We ran DFT-r2SCAN on Nb2WSiGe5 (No. 5) and found that its volume is 15.5 Å³/atom.
When YCoZn4 (No. 216) (under an applied pressure of 7.5 GPa) is calculated with DFT-HSE06, the volume is 14.5 Å³/atom.
When Zn7PbSe7Te (No. 156) is calculated with DFT-PBEsol (remark: doubtful: the gap is so narrow that the bands may be inverted), the hole mass (harmonic mean over directions) is 0.337 m_e.
When GaSCl (No. 38) (biaxially strained by +0.75% in the (001) plane) is calculated with r2SCAN+D4, the calculated band gap is 2.94 eV.